DFT results

With DFT-r2SCAN, we obtain for monoclinic AlMg₄Ir₄B in C2/m a mean distance from the Mg site to its 9 nearest neighbours of 2.856 Å.
With DFT-PBEsol, we obtain for monoclinic MgC₂ in C2/m a mean distance from the Mg site to its 9 nearest neighbours of 2.457 Å.